First-principles data

r2SCAN on PBEsol geometries run on Ta (tantalum) (Im-3m), randomly distributed substitutional Zn on Ta sites, N_defects/N_sites = 3.0/100 finished: g(E_F), electronic density of states per atom at the Fermi level = 1.1 states/(eV atom)